DFT results

1. 3C-silicon carbide [No. 216], Mn<sub>Si</sub> defect, 3C polytype, charge 0, spin 3/2, about Cs symmetry, nucleus: Si with 4 C at 1.88 to 1.89 Å, 3.09 Å from the atom with the most spin, mean of 2 alike, the higher in isotropic coupling's size of 2 such: DD-PBE0 on HSE06 geometries (remark: the isotropic part lacks core polarization) ²⁹Si isotropic hyperfine coupling constant -11.6 MHz, ²⁹Si anisotropic hyperfine parameter b (with A∥ = a + 2b) -0.83 MHz
2. β-silicon nitride, Al<sub>Si</sub>–B<sub>Si</sub>, charge -1, spin 1/2, about Cs symmetry, nucleus: Si with 4 N at 1.73 to 1.74 Å, 3.39 Å from the atom with the most spin, mean of 2 alike: r²SCAN on HSE06 geometries (remark: the isotropic part lacks core polarization) ²⁹Si isotropic hyperfine coupling constant 3.23 MHz, ²⁹Si anisotropic hyperfine parameter b (with A∥ = a + 2b) -0.49 MHz
3. silicon (Si), Au<sub>Si</sub>–Ga<sub>Si</sub>, charge -1, spin 1/2, about Cs symmetry, nucleus: Si with 3 Si at 2.34 to 2.37 Å and 1 Ga at 2.39 Å, 4.49 Å from the atom with the most spin, mean of 2 alike: r²SCAN on HSE06 geometries (remark: the isotropic part lacks core polarization) ²⁹Si isotropic hyperfine coupling constant -13.7 MHz, ²⁹Si anisotropic hyperfine parameter b (with A∥ = a + 2b) -2.96 MHz